Simulation summary

VNiTlBr₆ (No. 5) by r²SCAN+U+rVV10 => absolute local spin moment on Ni including SOC 1.62 μB, absolute local spin moment on V including SOC 1.85 μB
PuYK₂Te₄ (No. 10) by r²SCAN+rVV10 => absolute local spin moment on Pu including SOC 4.79 μB